Simulation summary

r2SCAN meta-GGA run on amorphous indium-gallium oxide (1:1 In:Ga), Ga atom (neighbours O at 1.82, 1.85 and 1.86 Å; H at 1.60 Å; nearest metal Ga at 3.05 Å; 1.6 Å from the defect) at interstitial H (charge -1; as H on metal; nearest metals Ga at 1.6 Å, In at 1.9 Å, Ga at 2.7 Å, In at 2.9 Å and Ga at 3.0 Å) (remark: not checked against measurements; a learned potential made the glass; usually not the lowest form at this charge; without the cell's charged background, about 0.2 eV higher per unit of positive charge; with the core hole its sign may differ) finished: Ga 1s binding energy shift in the initial-state approximation, relative to the Ga mean in the pristine film = -0.02 eV, initial-state chemical shift of the Ga 1s XPS binding energy from the same atom's defect-free value = -0.26 eV
rev-vdW-DF2 run on surface reaction Ru(C2H5)(CO)2_ads → Ru(C2H5)(CO)_ads + CO_ads over Ru(10-15) (remark: this method puts whole depositions too far uphill) finished: energy of reaction with all species adsorbed separately = -0.21 eV
optB88-vdW//r2SCAN+rVV10 run on amorphous SiO2 with a methylated surface, used as a model of SiOCH, having 2.8 Si-CH3 and 1.4 OH per square nanometer, inhibitor layer of trimethoxy(propyl)silane (bound by Si(nPr)(OMe)3 + H* → SiC5H13O2* + CH4O), 1.45 nm² surface unit cell (remark: r2SCAN+rVV10 missed its lab check on layers' densities and losses; another form might fill its gaps; one patch of a glass that a learned potential made; the slab may have a lower form; this layer may not form) finished: incremental reaction energy per molecule from 0 to 0.7 molecules per nm² = -0.93 eV, incremental reaction energy per molecule from 0.7 to 1.4 molecules per nm² = 0.47 eV
r2SCAN+rVV10 run on Mo single atom + 2 V_S (adjacent, both top layer) in free-standing 1H-MoS2 monolayer, adsorbed from below (remark: this method missed its lab check) finished: height above the mid-plane of the sheet = -2.95 Å
r2SCAN+rVV10 run on unpassivated, adsorbate-free Ge(001) surface, 2×1, neutral B atom on Ge's site, surface cell area 1.28 nm² finished: mean length of the B atom's bonds to the host (in the ninth atomic layer) = 2.14 Å
ωB97X-D3(BJ) run on gaseous La(OMe)⁺, doublet, cation of: methoxolanthanum finished: E_ZPE = 1.123 eV, lowest harmonic wavenumber ν̃_min = 141 1/cm, max. harmonic vib. freq. = 3148 1/cm
HSE06 hybrid DFT run on oxygen vacancy near the Si4O5N2/Si(001) interface, 4.7 Å from interface 1 in a-Si4O5N2, coordinated by 2 Si (remark: one site in one model; the defect moves or rebonds away from this site) finished: total spin moment in charge state +2 = 0.00 Bohr magnetons, minimum silicon–silicon separation across the vacancy in the +2 charge state = 4.60 Å
transition-state theory on optB88-vdW//r2SCAN+rVV10 run on clean copper (111) surface, reaction HfCp(NMe2)3 → C11H22HfN3* + H* (by C-H scission; HfCp(NMe2)3 = (cyclopentadienyl)tris(dimethylamido)hafnium) at a full inhibitor layer of butyl(dimethylamino)dimethylsilane (bound by SiMe2(nBu)(NMe2) → SiC8H20N* + ½ H2; 1.3 per nm²), less one molecule per cell,, lateral cell area 1.48 nm², under 10 Pa of gas (remark: not checked against measurements; with estimated vibrations) finished: Arrhenius activation energy of the surface reaction starting from the adsorbed state at 250 °C = 0.60 eV, log10 of the first-order rate constant for reaction of the adsorbed species, in s⁻¹, at 250 °C = 7.0, log10 of the reverse rate constant in s⁻¹ at 250 °C = 11.4, log10 of the fraction of impinging molecules that react at 250 °C = -0.2